At the r²SCAN level, Ti2Mn3Si(11-21) surface (P63/mmc) shows a surface energy of 2.20 J/m2.

At the r²SCAN level, InPaO4 (I41/amd) shows a computed band gap of 2.86 eV.